DFT results

We ran DFT (PBE) on Na2HfMoO6 (R3) (remark: doubtful) and found that its effective mass of electrons is 0.61 mₑ. When In4SeS3 (P-6m2) is calculated with r2SCAN+D3(BJ), the effective mass of electrons is 0.17 mₑ. When monoclinic ordered SnS1.25Se0.75 (Cm) is calculated with DFT (LDA), the effective mass of electrons is 0.35 mₑ. When monoclinic GeC3O8 (C2) (uniaxially strained by +3% along [100], zero transverse strain) is calculated with mBJ, the effective mass of electrons is 1.08 mₑ.